Hf8Zr8C12F9 (R3)
functional: r2SCAN
formation energy: -1.91 eV/atom

C19 Hf26 Mo4 N13 Nb2 (P4/mmm, no. 123)
functional: r2SCAN
density: 12.30 g/cm³
energy above competing phases: 27 meV/atom
cohesive energy: 7.68 eV/atom
states at Fermi level: 0.23 per eV per atom

Al4 Cu1 Fe3 (P4/mmm, no. 123)
functional: r2SCAN
volume: 12.4 Å³/atom

O3 Si1 Sn1 (R-3, no. 148)
functional: r2SCAN
density: 4.54 g/cm³
energy above competing phases: 60 meV/atom
cohesive energy: 5.60 eV/atom